Relaxed structures from a DFT study of the aqueous cleavage of the Sn-O bond of Sn(OH)3-OSn(OH)3 (a cluster model of SnO2) by HO2⁻ (keeping its O-O bond); 3 further explicit waters

They can include metastable forms and fragments. Learned potentials proposed many of the starting structures.

An intermediate (13 H, 12 O and 2 Sn atoms, charge -1, singlet), relaxed in B3LYP-D4 in a continuum of water:
27
pbc="F F F"
O 1.877 1.421 -2.982
Sn 1.384 0.753 -1.127
O 1.789 -1.248 -1.381
O -0.607 0.078 -2.05
O 0.837 0.083 0.853
Sn -1.024 -0.628 1.669
O -0.097 -2.268 2.445
O -1.792 1.181 0.562
O -0.8 0.534 3.318
O -0.328 -2.625 -0.416
O -1.314 -1.579 -0.219
O -2.958 -0.964 2.205
O 0.235 2.364 -0.531
O 3.19 1.376 -0.441
H 1.186 1.194 -3.623
H 1.958 -1.451 -2.314
H -1.019 -0.577 -1.39
H 0.085 -2.863 1.697
H -1.053 1.743 0.134
H 0.092 0.913 3.34
H -1.237 0.813 -2.123
H -3.371 -1.586 1.587
H 1.534 -0.507 1.185
H -2.284 1.769 1.158
H 0.007 2.924 -1.291
H 0.469 -2.14 -0.786
H 3.241 1.292 0.523

An intermediate (13 H, 12 O and 2 Sn atoms, charge -1, singlet), relaxed in B3LYP-D4 in a continuum of water:
27
pbc="F F F"
O -2.225 -1.165 -1.952
Sn -0.323 -1.578 -1.334
O -1.034 -1.892 0.583
O -0.28 -3.592 -1.653
O -0.113 0.506 -0.788
Sn 0.48 1.65 0.91
O 0.965 2.53 2.678
O -1.444 2.401 0.817
O 1.447 3.004 -0.25
O -2.02 0.458 2.449
O -0.681 0.028 2.125
O 2.009 0.297 1.107
O 1.684 -1.747 -0.364
O 0.633 -1.193 -3.096
H -2.233 -0.992 -2.906
H -0.698 -2.721 0.959
H 0.138 -3.792 -2.505
H 0.265 3.14 2.96
H -1.492 3.284 1.215
H 1.336 2.793 -1.19
H -0.832 -0.812 1.497
H 2.197 0.098 2.037
H -0.823 0.99 -1.242
H 2.402 -1.771 -1.018
H 1.876 -0.948 0.256
H -2.083 1.274 1.868
H 0.847 -0.25 -3.162

The products' complex (13 H, 12 O and 2 Sn atoms, charge -1, singlet), relaxed in B3LYP-D4 in a continuum of water:
27
pbc="F F F"
O -3.713 -0.653 0.458
Sn -2 -0.782 -0.633
O -2.049 -2.725 -1.247
O -0.052 -0.622 -1.738
O -0.903 -1.145 1.077
Sn 2.362 0.716 0.693
O 1.615 1.295 -1.123
O 3.273 1.853 2.087
O 1.865 -1.18 1.074
O -0.011 0.91 2.526
O 0.489 1.544 1.324
O 4.17 0.18 -0.081
O -2.876 -0.068 -2.322
O -1.531 1.326 -0.185
H -4.488 -0.635 -0.125
H -1.636 -3.303 -0.587
H -1.311 -1.865 1.583
H 2.324 1.318 -1.787
H 2.607 2.339 2.6
H 0.881 -1.267 1.07
H 0.485 -1.428 -1.658
H 4.832 0.87 0.081
H 0.571 0.152 -1.524
H -2.332 -0.267 -3.099
H -0.676 1.465 0.377
H -0.447 0.098 2.14
H -1.448 1.875 -0.982

The reactants' complex (13 H, 12 O and 2 Sn atoms, charge -1, singlet), relaxed in B3LYP-D4 in a continuum of water:
27
pbc="F F F"
O -2.177 0.686 1.46
Sn -1.218 -1.075 1.115
O -2.807 -2.003 0.227
O -1.459 -1.803 3.009
O -0.56 -0.291 -0.804
Sn 0.28 1.523 -1.517
O 0.66 0.006 1.811
O 1.205 3.198 -2.208
O 1.944 0.428 -1.858
O 2.492 -2.263 -0.092
O 2.724 -0.891 0.291
O 0.031 2.181 0.38
O -1.221 1.678 -2.835
O 0.031 -2.645 0.67
H -1.628 1.422 1.129
H -3.53 -1.371 0.097
H -2.023 -1.208 3.527
H 1.456 -0.362 1.34
H 0.578 0.933 1.462
H 2.639 0.966 -2.271
H 2.483 -0.38 -0.543
H 0.363 3.086 0.488
H 0.571 3.923 -2.326
H -1.882 0.984 -2.675
H -0.492 -1 -1.463
H 1.535 -2.418 0.205
H 0.006 -3.305 1.381
